Task: estimate the SevenNet-l3i5 (machine-learned potential) result for monoclinic SnZn2Au8 (#12).
Answer: bulk modulus 90 GPa

Q: What does DFT (PBEsol) give for CaAuMgZnGa (C2)?
A: The bulk modulus is 58 GPa.

Q: What does r2SCAN meta-GGA give for orthorhombic BiAgPdNi5 (#38)?
A: The bulk modulus is 154 GPa.

Q: What does SevenNet-0 (machine-learned potential) give for tetragonal Ru4MnV5 (#123)?
A: The bulk modulus is 230 GPa.

Task: estimate the PET-MAD-S 1.6 (machine-learned potential) result for orthorhombic AlRu3NbTi (#38).
Answer: bulk modulus 195 GPa

Task: estimate the MACE-MPA-0 (machine-learned potential) result for monoclinic Cu4Ru5NiIr2 (#8).
Answer: bulk modulus 230 GPa

Task: estimate the DFT (PBEsol) result for hexagonal InPdPtLa (#186).
Answer: bulk modulus 107 GPa

Q: What does Stillinger-Weber (force field) give for monoclinic Hg8Se3STe4 (#5)?
A: The bulk modulus is 48 GPa.

Q: What does DFT (PBEsol) give for monoclinic Al7Ga2W2 (#12)?
A: The bulk modulus is 120 GPa.

Q: What does r2SCAN meta-GGA give for tetragonal Li2Rb2SeTe (#99)?
A: The bulk modulus is 22 GPa.

Task: estimate the HSE06 hybrid DFT result for rhombohedral Al3NiPt2 (#160).
Answer: bulk modulus 143 GPa

Task: estimate the DFT (PBEsol) result for monoclinic Zn2HgCdTe4 (#6).
Answer: bulk modulus 45 GPa